Simulation summary

Calculations on the initial uptake of (1,3-cyclohexadiene)(p-cymene)ruthenium after the inhibitor bis(dimethylamino)dimethylsilane (100 Pa; a layer with a one-molecule gap in each cell wherever it stays) on bare Ru(0001) versus amorphous SiO2 with 4.1 OH per nm² (precursor at 10 Pa) with transition-state theory on r²SCAN+rVV10 (no better than guessing on published processes) (remark: this method missed its lab check on sticking probabilities; first steps on ideal surfaces, not a film's selectivity; one patch of a glass that a learned potential made; the limits are for a further step that takes 1 s or no time; the slab has a lower form; this approach missed its lab check on selectivity; uptake on Ru(0001) is rough; uptake on SiO2 is rough) yield a lower bound on the base-10 logarithm of the uptake rate on Ru(0001) relative to SiO2 at 150 °C of 6.5, a lower bound on the base-10 logarithm of the uptake rate on Ru(0001) relative to SiO2 at 250 °C of 5.4, a lower bound on the base-10 logarithm of the uptake rate on Ru(0001) relative to SiO2 at 350 °C of 4.7, an upper end of the range of log10(rate on Ru(0001) / rate on SiO2) for uptake at 150 °C of 18.7, an upper end of the range of log10(rate on Ru(0001) / rate on SiO2) for uptake at 250 °C of 16.6 and an upper end of the range of log10(rate on Ru(0001) / rate on SiO2) for uptake at 350 °C of 16.2. Calculations on the electron-impact fragmentation of MoOCl2 gas into the cation MoCl2⁺ and the atomic anion O⁻ with r²SCAN-D4//ωB97X-D3(BJ) (remark: not checked against measurements) yield a thermodynamic threshold (T = 0 K) of 13.81 eV. With PBEsol on HSE06 geometries, we obtain for the mean line of the regular Ga atoms inside the amorphous InGa3Zn2O8 in a stack of amorphous Al2O3 on amorphous InGa3Zn2O8 (remark: one small model of the interface) a standard deviation of the initial-state Ga 2p core-level shift across atoms of 0.25 eV. Calculations on the etch step (*Si)2(*SiH)GeF + HF(g) → (*Si)(*SiH)GeF2 + *SiH (HF breaking the Ge-Si back bond; Ge in place of the reacting Si atom) on (2×1)-reconstructed Si(100) carrying one H on every dimer atom (1.18 nm² cell) with transition-state theory on ωB97M-V//r²SCAN+rVV10 with a CCSD(T) cluster correction (remark: r2SCAN+rVV10 missed its lab check on barriers) yield a log10(rate/s⁻¹) per free site, from the gas at 1 Torr and 25 °C of -24.9, a log10(rate/s⁻¹) per free site, from the gas at 1 Torr and 250 °C of -12.9, a log10(rate/s⁻¹) per free site, from the gas at 1 Torr and 600 °C of -6.4, a log10(k/s⁻¹) from the adsorbed state at 25 °C of -22.8, a log10(k/s⁻¹) from the adsorbed state at 250 °C of -7.6 and a log10(k/s⁻¹) from the adsorbed state at 600 °C of 0.5. Calculations on Hf(NMe2)4 adsorbed on hydroxylated wurtzite ZnO(0001), with 5.6 bridging OH per nm² (coverage 0.92 per nm², intact) with ωB97M-V//r²SCAN+rVV10 (remark: not checked against measurements; the slab has an unscreened polarization field; a bond of the surface opens) yield an E_ads (negative for stable adsorption) of -3.51 eV. With PBE0-D3(BJ)/SMD//B3LYP-D4 with no outer waters, we obtain for the aqueous conversion of [RuF(OH)2(H2O)3]⁺ (octahedral, triplet) to [RuF(OH)2(H2O)3]⁺ (octahedral, singlet) (remark: not checked against measurements) a standard free energy change ΔG° at 25 °C of 23.7 kJ mol⁻¹. Calculations on F at the Σ3 (110) twist grain boundary in bcc Mo (interstitial, 2.37 solute atoms per nm²) with r2SCAN yield a shortest F–Mo interatomic distance of 2.08 angstrom, a Bader-analysis charge state of the fluorine solute (negative = electrons gained) of -0.84 e and an additional expansion perpendicular to the boundary plane vs. the clean boundary of 0.16 angstrom. With ωB97M-V/C-PCM//B3LYP-D4, we obtain for the wet-etch step in which H3PO4 in water breaks the Ga-Sb bond of the GaSb cluster model Ga(OH)2(H2O)-SbH2 (3 further explicit waters, etchant at 1 mol/L, a path on which the metal first binds the new group) (remark: this method missed its lab check; includes the metal's uptake of water; the metal may hold too few waters) a G(reactant complex) − G(separated reactants) at 25 °C of -25.5 kJ mol⁻¹, a Gibbs energy of activation Δ‡G for TS1 measured from the isolated reactants (formation of the Ga-O bond, 25 °C) of 3.7 kJ mol⁻¹, a Gibbs free energy of the first intermediate (bond intact, new non-water ligand on the metal) relative to the separated reactants at 25 °C of -35.6 kJ mol⁻¹, a TS2 free energy vs. free reactants (2 H transfers, 25 °C) of 64.4 kJ mol⁻¹, a Gibbs free energy of the second intermediate (bond intact, new non-water ligand on the metal) relative to the separated reactants at 25 °C of 32.1 kJ mol⁻¹ and a Gibbs energy ΔG of the Ga–Sb bond-breaking transition state TS3 at 25 °C referenced to infinitely separated reactants of 39.1 kJ mol⁻¹. Calculations on WSi2 (#139) (C11b structure, in uniaxial strain normal to (001), lateral lattice held) with r2SCAN yield a tensile stress (true) at 1.2% extension of 6.67 GPa, a tensile stress (true) at 3% extension of 15.3 GPa, a tensile stress (true) at 6% extension of 26.3 GPa and a tensile stress (true) at 9% extension of 33.7 GPa. With RPBE, we obtain for an interface-adjacent O vacancy for o-Hf0.5Zr0.5O2(100) on a-SiO2 (1.8 Å into the orthorhombic Hf0.5Zr0.5O2 from interface 1, total charge 0, reaction: the O vacancy + H2 → 2 H on its cations) (remark: one path at one site in one model; not checked against measurements) a barrier for the forward reaction of 0.56 eV, a barrier height for the reverse reaction of 1.40 eV and a reaction energy of -0.83 eV. Calculations on a Vac_O center in A-La2O3 (on the O site with 4 La neighbours at a mean 2.39 Å, net spin 1 μB at charge -1 and 2 μB at charge -2, in a metastable form at charge -1) with DD-r²SCAN (remark: one charge is never the lowest (negative U); the spin is unsure) yield a total mass-weighted distortion ΔQ (-1/-2) of 2.83 amu^½ Å and a largest single-atom relaxation between charge states -1 and -2 of 0.19 angstrom. With r²SCAN+rVV10, we obtain for bis(ethylcyclopentadienyl)ruthenium adsorbed on a full inhibitor layer of bis(dimethylamino)dimethylsilane (bound by SiMe2(NMe2)2 + 2 H* → SiC4H13N* + C2H7N; 2.0 per nm²) on amorphous WO3 with 4.1 OH/nm² (model of the native oxide on W) (1.46 nm² cell) (remark: one patch of a glass that a learned potential made) a shortest carbon–hydrogen distance, from the molecule to an inhibitor of 2.62 angstrom, a z(Ru, precursor) − z(top heavy atom, undisturbed layer) of 2.0 angstrom and a total Bader charge of the adsorbed molecule of 0.02 e. With r²SCAN+rVV10//rev-vdW-DF2, we obtain for CuBr2 (#12) (remark: not checked against measurements; has imaginary modes; open d shells are described poorly without a U) a Gibbs free energy of formation at 200 °C from solid Cu and Br2 gas at 1 bar (harmonic approximation) of -0.394 eV atom⁻¹, a Gibbs free energy of formation at 300 °C from solid Cu and Br2 gas at 1 bar (harmonic approximation) of -0.351 eV atom⁻¹ and a Gibbs free energy of formation at 400 °C from solid Cu and Br2 gas at 1 bar (harmonic approximation) of -0.308 eV atom⁻¹. With HSE06 on r²SCAN geometries, we obtain for an O atom (bonded to 2 In and 2 Zn; 3.74 Å from the defect) at an O vacancy holding two H (charge +2; as one H on metal and a hydroxyl; the missing O was bonded to 2 In and 1 Ga; nearest metals Ga at 1.7 Å, In at 2.1 Å, Zn at 3.2 Å, In at 3.3 Å and Zn at 3.4 Å) in amorphous In-Ga-Zn oxide (In:Ga:Zn = 5:1:6) (remark: such values missed their lab check; a learned potential made the glass) a C_Q(¹⁷O) of 1.79 MHz. Calculations on an atom of ruthenium replacing aluminum at the coincidence interface joining the (110) face of RuAl to the (0001) face of titanium (one antisite atom per 1.26 nm², matched at 10:18 surface cells, rotated by 5.3°, Ti strained by -2.2% and -4.2%) with r2SCAN (remark: not checked against measurements; an idealized interface, with no sites tried inside the Ti; a lower structure may exist; a lower, rearranged form isn't counted; the conductor would break within itself first) yield a free-surface segregation energy from a substitutional site in bulk RuAl (negative if bound) (antisite atom on the Ti fracture surface) of 0.91 eV. Calculations on the reaction [C4H7O]* + Ru(chd)(CO)3 → [C4H7O]Ru(chd)(CO)2* + CO (Ru(chd)(CO)3 = tricarbonyl(1,3-cyclohexadiene)ruthenium) at a full inhibitor layer of butanal (bound by butanal → C4H7O* + ½ H2; 5.6 per nm²), less one molecule per cell, on clean (100)-oriented TiN surface (1.78 nm² cell) with r²SCAN+rVV10 yield a Ru–O distance between the reacting atoms in the transition state of 2.92 angstrom and a Ru–C distance between the reacting atoms in the transition state of 2.63 angstrom.